Computed values

Q: What does r²SCAN+U give for K5Co2F12 in P-1 (remark: the magnetic order is undecided)?
A: The maximum local moment m_max is 0.91 Bohr magnetons, the net magnetization is 0.04 T and the energy change from FM to the most stable non-FM ordering is 0.0 meV per magnetic atom.

Task: estimate the r²SCAN+rVV10 result for Nd1 Rb2 Sc1 Se4 in P-3m1 (remark: 4f levels left out).
Answer: calculated energy gap 1.96 eV

Q: What does r²SCAN+D4 give for Al1 Br2 Cl1 in P2_1/c?
A: The density is 2.88 g/cc and the energy relative to the most stable decomposition products is 31 meV/atom.

Q: What does r2SCAN meta-GGA give for HfTa2B6 in P63/mmc?
A: The ΔEf is -0.82 eV/atom.